Q: What does DFT-PBE give for ZrCl (space group R-3m)?
A: The magnetic moment is 0.0 μB/atom.